Simulation summary

Formula & Space group & Case & Method & Atomic volume [Å³ per atom] \\
\hline
PbSnTeSe & Pmm2 & uniaxially strained by -1.5% along [100] & MS-B86bl & 31 \\
Pt2NiSn & P4/mmm & - & DFT (LDA) & 15 \\